Calculated properties

- CaY2Au2CuIn3 (No. 8), substitutional palladium impurity at the gold site (PdAu), 1 out of 6: LDA (remark: doubtful: it includes the strain energy of another functional's geometry) substitution energy 0.0 eV
- B2 MnPd (Pm-3m), Bi substituting for Mn, 1 in 16: PET-OMat-S (machine-learned potential) substitution energy 0.5 eV
- Sr3MgAl8 (No. 160), substitutional tin impurity at the aluminum site (SnAl) (site 2 of 4), 1 out of 32: SevenNet-0 (machine-learned potential) substitution energy -0.6 eV
- chalcopyrite silver aluminium selenide, substitutional carbon impurity at the selenium site (CSe), 1 out of 16: PBEsol substitution energy 4.3 eV
- SnSb2Te4 (No. 166), substitutional niobium impurity at the antimony site (NbSb), 1 out of 8: PBEsol (remark: doubtful: it includes the strain energy of another functional's geometry) substitution energy 0.4 eV
- La2Rh3Ni (No. 166), substitutional gold impurity at the rhodium site (AuRh), 1 out of 12: r2SCAN substitution energy 0.1 eV
- MgScPd4Ga2 (No. 123), substitutional cobalt impurity at the palladium site (CoPd), 1 out of 16: r2SCAN+rVV10 (remark: doubtful: it includes the strain energy of another functional's geometry) substitution energy 1.2 eV
- Mg2CoSn (No. 194), substitutional indium impurity at the tin site (InSn), 1 out of 8: r2SCAN+SOC (remark: doubtful: it includes the strain energy of another functional's geometry) substitution energy 0.6 eV
- La2PtAuZn4 (No. 38), substitutional copper impurity at the platinum site (CuPt), 1 out of 4: SevenNet-0 (machine-learned potential) substitution energy 1.8 eV
- ordered Ga0.4Al0.6 (No. 166), substitutional tin impurity at the aluminum site (SnAl) (next to 6 Al and 6 Ga), 1 out of 21: PET-OMat-S (machine-learned potential) substitution energy 0.3 eV
- SnSeTe, substitutional iron impurity at the tin site (FeSn) in a sheet, 1 out of 8: LDA (remark: doubtful: it includes the strain energy of another functional's geometry) substitution energy -0.3 eV
- Pd4CuIn (No. 12), substitutional lithium impurity at the palladium site (LiPd) (next to 2 Cu, 3 In and 7 Pd), 1 out of 24: HSE06 substitution energy -0.5 eV
- Ti3Pt (Pm-3n), Zn substituting for Ti, 1 in 24: MACE-MPA-0 (machine-learned potential) substitution energy 0.5 eV
- Nb2Tl5S4Cl9 (No. 71), substitutional cadmium impurity at the thallium site (CdTl) (6-fold site), 1 out of 10: LDA (remark: doubtful: it includes the strain energy of another functional's geometry) substitution energy 0.8 eV
- D03 Fe3Ga (No. 225), substitutional titanium impurity at the gallium site (TiGa), 1 out of 8: PET-OMat-S (machine-learned potential) substitution energy -0.3 eV
- NiAl3 (Pmmm), Zn substituting for Ni, 1 in 8: PBEsol (remark: doubtful) substitution energy 1.2 eV
- fcc copper, indium at a substitutional site (InCu), 1 out of 27: r2SCAN (remark: doubtful) substitution energy 0.3 eV
- epsilon-FeSi-type nickel monosilicide, substitutional magnesium impurity at the silicon site (MgSi), 1 out of 16: PBEsol substitution energy -0.5 eV
- tetragonal STO (No. 140), substitutional bismuth impurity at the strontium site (BiSr), 1 out of 8: r2SCAN substitution energy 6.2 eV
- MgLa3Al2 (P-3m1), Sr substituting for La (next to 4 Al and 4 Mg), 1 in 18: PET-MAD-S 1.6 (machine-learned potential) substitution energy 0.4 eV
- Ca3YAl8 (No. 156), substitutional silicon impurity at the aluminum site (SiAl) (site 3 of 4), 1 out of 24: r2SCAN substitution energy 0.0 eV
- In4GaAl3Sb8 (R3m), Pb substituting for In (site 1 of 2), 1 in 8: PBEsol substitution energy 0.9 eV
- Ba3SrNb2O9 (P-3m1), Cl substituting for O (6-fold site), 1 in 18: MACE-MPA-0 (machine-learned potential) substitution energy 2.1 eV
- RuRhZnSn (No. 216), substitutional gallium impurity at the zinc site (GaZn), 1 out of 8: HSE06 substitution energy -0.6 eV
- ordered In0.5Ga0.5P0.5Sb0.5 (No. 24), substitutional arsenic impurity at the phosphorus site (AsP), 1 out of 8: r2SCAN+D3(BJ) substitution energy 0.0 eV
- ordered NbWS3.5Te0.5 (No. 156), substitutional tantalum impurity at the tungsten site (TaW) (site 2 of 2), 1 out of 6: r2SCAN+D3(BJ)-ATM substitution energy -1.2 eV
- MgPtPd2 (P4/mmm), Zn substituting for Pd, 1 in 16: r2SCAN substitution energy -0.8 eV
- Ag2CdSnSe4 (Pm), Al substituting for Cd, 1 in 4: PBEsol substitution energy -1.2 eV
- D019 Fe3Sn (P63/mmc), In substituting for Fe, 1 in 18: MACE-MPA-0 (machine-learned potential) substitution energy 0.9 eV
- TiTa2WN4 (No. 156), substitutional niobium impurity at the tantalum site (NbTa) (site 1 of 2), 1 out of 8: r2SCAN+SOC substitution energy -0.1 eV
- In3PAsSb (No. 6), substitutional sulfur impurity at the arsenic site (SAs) (site 1 of 2), 1 out of 4: LDA (remark: doubtful: it includes the strain energy of another functional's geometry) substitution energy -0.3 eV
- K2NaSbCl6 (No. 146), substitutional radium impurity at the potassium site (RaK) (site 2 of 2), 1 out of 8: PBEsol substitution energy -0.3 eV